First-principles data

formula, space group, case, method, remark, energy of substitution [eV]
Ag6Al, C2/m, "gold at the silver position (next to 11 Ag and 1 Al), substituted fraction x = 1/24", DFT-HSE06, -, -0.24
SrMg2N2, P4mm, "Si substituting for N (site 2 of 2), 1 in 16", DFT-r2SCAN, -, 2.58
Ca3AsClBr2, P4/mmm, "selenium at the arsenic position, substituted fraction x = 1/4", DFT-r2SCAN, -, -0.28
Y6NiBr10, P-1, "selenium at the bromine position (site 4 of 5), substituted fraction x = 1/20", MACE-MPA-0+D3(BJ) (machine-learned potential), -, 1.05
Rb2Cu2TiTe4, C222, "manganese at the copper position (site 2 of 2), substituted fraction x = 1/8", DFT-PBEsol, -, 0.65
Nb3Au2, I4/mmm, "bismuth at the niobium position (next to 5 Au and 9 Nb), substituted fraction x = 1/15", DFT-PBEsol, -, 1.54
FeAl6, Cmcm, "germanium at the aluminum position (site 2 of 3), substituted fraction x = 1/24", DFT-PBEsol, -, 0.46
Sr3SbBr3, Pm-3m, "tin at the antimony position, substituted fraction x = 1/4", DFT-HSE06, doubtful: it includes the strain energy of another functional's geometry, 2.30
K2HgSnSe4, I-42m, "indium at the mercury position, substituted fraction x = 1/4", PET-OMat-S (machine-learned potential), -, -0.71
BeLa3AlS7, P63, "germanium at the aluminum position, substituted fraction x = 1/4", PET-OMat-S (machine-learned potential), -, 2.42
Ni3ZnAl2, P4/mmm, "copper at the aluminum position, substituted fraction x = 1/8", DFT-PBEsol, -, 1.24
wolframite-type GaTaO4, -, "bismuth at the gallium position, substituted fraction x = 1/4", DFT-r2SCAN, -, 3.16
Y2Ni4ZnGe3, C222, "Al substituting for Ni (site 2 of 3), 1 in 12", DFT-PBEsol, -, 0.15
Sr2SnO4, Cmce, "zirconium at the strontium position, substituted fraction x = 1/8", rev-vdW-DF2, doubtful: it includes the strain energy of another functional's geometry, -0.29
SnTe2, C2/m, "bismuth at the tellurium position, substituted fraction x = 1/16", SevenNet-0 (machine-learned potential), doubtful: it includes the strain energy of another functional's geometry, -0.03
Fe3Co4Al, P4/mmm, "ruthenium at the cobalt position, substituted fraction x = 1/16", DFT-r2SCAN, doubtful: it includes the strain energy of another functional's geometry, 0.48
Pd2AgZn, Fm-3m, "Pt substituting for Pd, 1 in 16", DFT-HSE06, -, 0.24
HfTiS2Se2, C2/m, "nitrogen at the sulfur position, substituted fraction x = 1/12", r²SCAN+D3(BJ), -, 1.24
chalcopyrite MgSiP2, I-42d, "S substituting for P, 1 in 20", vdW-DF2, doubtful: it includes the strain energy of another functional's geometry, 0.52
Nb3Ir, Pm-3n, "rhodium at the niobium position, substituted fraction x = 1/24", optB86b-vdW, doubtful: it includes the strain energy of another functional's geometry, 0.10
AgTe3I, Pmna, "selenium at the tellurium position (3-fold site), substituted fraction x = 1/24", DFT-r2SCAN, -, 0.00
ZrTa2AlC2, P63/mmc, "hafnium at the zirconium position, substituted fraction x = 1/8", PET-OMat-S (machine-learned potential), -, -0.10
MnAu4Al2, I4/mmm, "Cu substituting for Mn, 1 in 4", DFT-PBEsol, -, -0.06
Mg9LaSc2, C2/m, "titanium at the scandium position, substituted fraction x = 1/6", DFT-PBEsol, -, 1.07